r2SCAN meta-GGA gives the (11-20) surface of trigonal ordered Hf0.5Zr0.5As0.5P0.5 (P-3m1) (slab thickness = 5.5 Å) a nearest-neighbor distance averaged over all atoms of 2.517 Å, a film thickness t from the outermost nuclear positions of 4.014 Å and a closest atom–atom distance of 2.429 Å. DFT-LDA gives the (100) surface of monoclinic SrAgVTe3 (P21/m) (slab thickness = 7.6 Å) (remark: doubtful: it includes the strain energy of another functional's geometry) an E_surf of 0.54 J/m². r2SCAN-L predicts that a neutral Ga-on-Pt antisite in FePt2Ga (I4/mmm) (32-atom cell, from the pure elements) (remark: doubtful: it includes the strain energy of another functional's geometry) has a defect formation energy of 1.11 eV. vdW-DF2 gives a P(C) center in trigonal FeAg3C6N6 (P-31m) (on 1 of 12 sublattice sites) (remark: doubtful: it includes the strain energy of another functional's geometry) a substitution energy E_sub of -0.03 eV. M06 gives orthorhombic Zn3Se2Te (C222) a calculated widest band gap in the vicinity of the Fermi level of 2.495 eV and a calculated electronic gap between occupied and empty levels of 2.495 eV. DFT (PBEsol) gives the (110) surface of Mg2Zr2Ti (I4/mmm) (4.3 Å film) an E_surf of 1.37 J/m². r2SCAN meta-GGA predicts that the (110) surface of tetragonal ordered W0.5Mo0.5Ge2 (P4/mmm) (slab thickness = 4.7 Å) has a nearest-neighbor distance averaged over all atoms of 2.628 Å, a film thickness t from the outermost nuclear positions of 3.074 Å and a closest atom–atom distance of 2.619 Å. WC gives orthorhombic ordered BaMgAl0.5Ga0.5 (Imma) (remark: doubtful: it includes the strain energy of another functional's geometry) an energy of mixing ΔE_mix (reference states: BaMgGa and BaMgAl, both in space group P4/nmm) of 1.756 meV/atom. r2SCAN+D4 predicts that the (11-20) surface of trigonal ordered KHgAs0.5Sb0.5 (P3m1) (slab thickness = 9.3 Å) has an E_surf of 0.39 J/m². DFT-LDA predicts that a Sn(Pb) center (next to 2 S and 4 Te) in triclinic Pb6SSeTe4 (P1) (on 1 of 18 sublattice sites) (remark: doubtful: it includes the strain energy of another functional's geometry) has a substitution energy E_sub of 0.27 eV. HSE06 hybrid DFT gives the (110) surface of Au4Ag (C2/m) (3.4 Å film) (remark: doubtful) an electronic density of states near the Fermi level (within about 0.2 eV) of 0.308 states/eV per atom. r2SCAN+SOC gives tetragonal Au2CuIn (I-4m2) an electronic density of states near the Fermi level (within about 0.4 eV) of 0.283 states/eV per atom.